Calculated properties

CaYPt2 in Pmn21 was studied in DFT (r2SCAN) (remark: metallic, and in good metals electrons carry most of the heat), where its ratio of bulk to shear moduli (K/G) equals 2.53, its compressional wave velocity equals 3.70 km/s, its transverse sound velocity equals 1.88 km/s, its mean sound speed equals 2.11 km/s, its Debye temperature equals 222 K and its minimum phonon thermal conductivity equals 0.52 W m⁻¹ K⁻¹.

Within DFT (r2SCAN), SrCu2Sb2 in #139 is found to have an Im ε_inter at ħω = 3 eV of 14 and an Im ε_inter at ħω = 5 eV of 6.9.

Within DFT (r2SCAN), Y4ScAl2 in #166 is found to have an average Bader charge of Y of 1.07 e, an average Bader charge of Sc of 1.00 e and an average Bader charge of Al of -2.64 e.

Cs2TcBr5Cl in #107 was studied in r²SCAN+rVV10, where its effective mass of conduction electrons within the a–b plane equals 3.8 m0 and its me* along c equals 2.0 m0.

Within r²SCAN+rVV10, (NH4)4(CO3)(HCO3)2·H2O in #42 is found to have a formation energy of -0.9 eV/atom.

The 119Sn Mössbauer spectrum of Nb2OsPtSn2 in I-42d was studied in DFT (r2SCAN), where its isomer shift at Sn nuclei (CaSnO3 or SnO2 standard) equals 1.39 mm/s, its Sn quadrupole splitting equals 0.36 mm/s, its principal EFG component Vzz at the Sn site equals -3.96 ×10²¹ V/m² and its Sn quadrupolar asymmetry parameter ηQ equals 0.82.

MgCd3(CO3)4 in R-3 was studied in DFT (r2SCAN), where its energy above the convex hull equals 2 meV/atom, its cohesive energy equals 5.16 eV/atom and its crystallographic density Dx equals 4.59 g/cm³.

Within r²SCAN+U, Sr3Cr2O6 in #139 is found to have an elastic stiffness constant C11 of 240 GPa, an elastic stiffness constant C12 of 93.2 GPa, an elastic stiffness constant C13 of 64.5 GPa, an elastic stiffness constant C33 of 212 GPa, an elastic stiffness constant C44 of 52.4 GPa and an elastic stiffness constant C66 of 99.1 GPa.

Within DFT (r2SCAN), Ce4TiO4Se4 in #12 is found to have a density of electronic states at εF of 0.78 per eV per atom.

Within DFT (r2SCAN), Mg3Pd4Ga4 in #71 is found to have a Pd 4d electron count per atom (filled states) of 9.4, a mean energy of the filled palladium 4d states measured from the Fermi level of -3.56 eV, a Ga 4s electron count per atom (filled states) of 1.3, a mean energy of the filled gallium 4s states measured from the Fermi level of -6.23 eV, a Ga 4p electron count per atom (filled states) of 2.3 and a mean energy of the filled gallium 4p states measured from the Fermi level of -3.38 eV.

Within DFT (r2SCAN), Nb3VMo8 in #71 is found to have a formation energy of -0.1 eV/atom.

Within DFT (r2SCAN), fluorcaphite (SrCa4(PO4)3F) is found to have a band gap pressure coefficient of 65.8 meV/GPa, a calculated volumetric deformation potential of the energy gap of -6.11 eV, a calculated slope of the minimum direct gap vs. ln(V/V0) of -6.13 eV and a bulk modulus (K) of 92.9 GPa.